First-principles data

Within binary-encounter-Bethe (BEB) theory on Hartree-Fock orbitals with an ωB97M-V threshold, gaseous Sn(dmae)2 (name: bis(2-dimethylaminoethoxo)tin) (remark: not checked against measurements) is found to have a total electron impact ionisation cross-section at 50 eV of 29.6 Å², a total electron impact ionisation cross-section at 70 eV of 31.7 Å², a total electron impact ionisation cross-section at 100 eV of 31.2 Å², a total electron impact ionisation cross-section at 200 eV of 25.0 Å², a total electron impact ionisation cross-section at 500 eV of 14.8 Å² and a total electron impact ionisation cross-section at 1000 eV of 9.00 Å².
Within binary-encounter-Bethe (BEB) theory on G0W0 levels//ωB97X-D3(BJ), gaseous Ni(CO)2(SMe2) (name: dicarbonyl(dimethyl sulfide)nickel) (remark: not checked against measurements) is found to have a total electron impact ionisation cross-section at 50 eV of 18.6 Å², a total electron impact ionisation cross-section at 70 eV of 20.3 Å², a total electron impact ionisation cross-section at 100 eV of 20.5 Å², a total electron impact ionisation cross-section at 200 eV of 17.6 Å², a total electron impact ionisation cross-section at 500 eV of 11.2 Å² and a total electron impact ionisation cross-section at 1000 eV of 7.02 Å².
Within binary-encounter-Bethe (BEB) theory on G0W0 levels//ωB97X-D3(BJ), gaseous InH(NMe2) (name: (dimethylamido)hydridoindium) (remark: not checked against measurements) is found to have a total electron impact ionisation cross-section at 50 eV of 13.4 Å², a total electron impact ionisation cross-section at 70 eV of 14.0 Å², a total electron impact ionisation cross-section at 100 eV of 13.6 Å², a total electron impact ionisation cross-section at 200 eV of 10.9 Å², a total electron impact ionisation cross-section at 500 eV of 6.50 Å² and a total electron impact ionisation cross-section at 1000 eV of 3.99 Å².
gaseous RhH(PF3) (name: hydrido(trifluorophosphine)rhodium) was studied in binary-encounter-Bethe (BEB) theory on G0W0 levels//ωB97X-D3(BJ) (remark: not checked against measurements), where its total electron impact ionisation cross-section at 50 eV equals 12.4 Å², its total electron impact ionisation cross-section at 70 eV equals 13.5 Å², its total electron impact ionisation cross-section at 100 eV equals 13.7 Å², its total electron impact ionisation cross-section at 200 eV equals 11.7 Å², its total electron impact ionisation cross-section at 500 eV equals 7.32 Å² and its total electron impact ionisation cross-section at 1000 eV equals 4.56 Å².
gaseous Y(NH2)(NEtMe)2 (name: amidobis(ethylmethylamido)yttrium) was studied in binary-encounter-Bethe (BEB) theory on G0W0 levels//ωB97X-D3(BJ) (remark: not checked against measurements), where its total electron impact ionisation cross-section at 50 eV equals 30.7 Å², its total electron impact ionisation cross-section at 70 eV equals 32.1 Å², its total electron impact ionisation cross-section at 100 eV equals 31.1 Å², its total electron impact ionisation cross-section at 200 eV equals 24.4 Å², its total electron impact ionisation cross-section at 500 eV equals 14.2 Å² and its total electron impact ionisation cross-section at 1000 eV equals 8.58 Å².
gaseous Ru(Me-amd)2 (name: bis(N,N'-dimethylacetamidinato)ruthenium) was studied in binary-encounter-Bethe (BEB) theory on G0W0 levels//ωB97X-D3(BJ) (remark: not checked against measurements), where its total electron impact ionisation cross-section at 50 eV equals 39.1 Å², its total electron impact ionisation cross-section at 70 eV equals 41.0 Å², its total electron impact ionisation cross-section at 100 eV equals 39.7 Å², its total electron impact ionisation cross-section at 200 eV equals 31.5 Å², its total electron impact ionisation cross-section at 500 eV equals 18.5 Å² and its total electron impact ionisation cross-section at 1000 eV equals 11.2 Å².
gaseous HfCl2(NEtMe) (name: dichloro(ethylmethylamido)hafnium) was studied in binary-encounter-Bethe (BEB) theory on G0W0 levels//ωB97X-D3(BJ) (remark: not checked against measurements), where its total electron impact ionisation cross-section at 50 eV equals 22.0 Å², its total electron impact ionisation cross-section at 70 eV equals 22.9 Å², its total electron impact ionisation cross-section at 100 eV equals 22.0 Å², its total electron impact ionisation cross-section at 200 eV equals 17.1 Å², its total electron impact ionisation cross-section at 500 eV equals 9.90 Å² and its total electron impact ionisation cross-section at 1000 eV equals 5.97 Å².
Within binary-encounter-Bethe (BEB) theory on G0W0 levels//ωB97X-D3(BJ), gaseous Zn(nBu) (name: butylzinc) (remark: not checked against measurements) is found to have a total electron impact ionisation cross-section at 50 eV of 14.5 Å², a total electron impact ionisation cross-section at 70 eV of 15.3 Å², a total electron impact ionisation cross-section at 100 eV of 14.9 Å², a total electron impact ionisation cross-section at 200 eV of 12.1 Å², a total electron impact ionisation cross-section at 500 eV of 7.45 Å² and a total electron impact ionisation cross-section at 1000 eV of 4.65 Å².
Within binary-encounter-Bethe (BEB) theory on G0W0 levels//ωB97X-D3(BJ), gaseous Hf(NH2)2 (name: diamidohafnium) (remark: not checked against measurements; the spin-orbit correction may lower a closed shell slightly too much) is found to have a total electron impact ionisation cross-section at 50 eV of 12.0 Å², a total electron impact ionisation cross-section at 70 eV of 12.1 Å², a total electron impact ionisation cross-section at 100 eV of 11.4 Å², a total electron impact ionisation cross-section at 200 eV of 8.75 Å², a total electron impact ionisation cross-section at 500 eV of 5.05 Å² and a total electron impact ionisation cross-section at 1000 eV of 3.04 Å².
Within binary-encounter-Bethe (BEB) theory on G0W0 levels//ωB97X-D3(BJ), gaseous Si(OEt)3 (name: triethoxosilicon) (remark: not checked against measurements) is found to have a total electron impact ionisation cross-section at 50 eV of 24.0 Å², a total electron impact ionisation cross-section at 70 eV of 25.7 Å², a total electron impact ionisation cross-section at 100 eV of 25.3 Å², a total electron impact ionisation cross-section at 200 eV of 20.4 Å², a total electron impact ionisation cross-section at 500 eV of 12.1 Å² and a total electron impact ionisation cross-section at 1000 eV of 7.38 Å².
Within binary-encounter-Bethe (BEB) theory on G0W0 levels//ωB97X-D3(BJ), gaseous Mo(C6H6)2 (name: bis(benzene)molybdenum) (remark: not checked against measurements) is found to have a total electron impact ionisation cross-section at 50 eV of 38.5 Å², a total electron impact ionisation cross-section at 70 eV of 39.5 Å², a total electron impact ionisation cross-section at 100 eV of 37.6 Å², a total electron impact ionisation cross-section at 200 eV of 29.1 Å², a total electron impact ionisation cross-section at 500 eV of 16.8 Å² and a total electron impact ionisation cross-section at 1000 eV of 10.1 Å².
Within binary-encounter-Bethe (BEB) theory on G0W0 levels//ωB97X-D3(BJ), gaseous Zr(MeCp)Me (name: methyl(methylcyclopentadienyl)zirconium) (remark: not checked against measurements) is found to have a total electron impact ionisation cross-section at 50 eV of 24.6 Å², a total electron impact ionisation cross-section at 70 eV of 25.3 Å², a total electron impact ionisation cross-section at 100 eV of 24.0 Å², a total electron impact ionisation cross-section at 200 eV of 18.5 Å², a total electron impact ionisation cross-section at 500 eV of 10.6 Å² and a total electron impact ionisation cross-section at 1000 eV of 6.40 Å².